amorphous InGaZnO4, O atom (bonded to 1 In and 2 Ga; 2.86 Å from the defect) at an O vacancy with one H 2.3 Å away (charge -1; as H on metal; the missing O was bonded to 1 In and 2 Ga; the metals nearest to the vacant site are Ga at 1.5 Å, Zn at 1.6 Å, Zn at 2.3 Å, Ga at 2.5 Å and Ga at 3.0 Å) by r2SCAN meta-GGA (remark: not checked against measurements; a learned potential made the glass; metals trap two of the electrons, and in HSE06 such forms are almost never as stable as charge +1; without the cell's charged background, about 0.2 eV higher per unit of positive charge; with the core hole its sign may differ) -> O 1s BE shift (initial state only) vs. mean O BE of the defect-free film 0.40 eV, ΔEB(O 1s, initial state) with respect to the same site in the defect-free cell -0.03 eV
amorphous Ga-Zn oxide (Ga:Zn = 2:1), O atom (bonded to 2 Ga and 1 Zn; 2.69 Å from the defect) at an O vacancy (charge 0; the missing O was bonded to 2 Ga and 1 Zn; nearest metals Ga at 1.4 Å, Zn at 1.7 Å, Ga at 1.8 Å, Zn at 3.3 Å and Ga at 3.5 Å) by r2SCAN meta-GGA (remark: not checked against measurements; a learned potential made the glass; with the core hole its sign may differ) -> O 1s BE shift (initial state only) vs. mean O BE of the defect-free film 0.11 eV, ΔEB(O 1s, initial state) with respect to the same site in the defect-free cell -0.02 eV